Calculated properties

crystal, system, theory, remark, initial-state In 1s binding-energy shift (relative to its element's mean in the defect-free film) [eV], initial-state In 1s binding-energy shift (relative to the same atom without the defect) [eV]
InGaZnO₄ (amorphous), "In atom (bonded to 5 O; 3.20 Å from the defect) at an O vacancy holding two H (charge +2; as one H on metal and a hydroxyl; the missing O was bonded to 1 In, 1 Ga and 1 Zn; nearest metals Zn at 1.9 Å, Ga at 2.0 Å, In at 2.5 Å, Ga at 2.7 Å and Ga at 3.1 Å)", DFT-r2SCAN, "not checked against measurements; a learned potential made the glass; without the cell's charged background, about 0.2 eV higher per unit of positive charge; with the core hole its sign may differ", 0.65, -0.08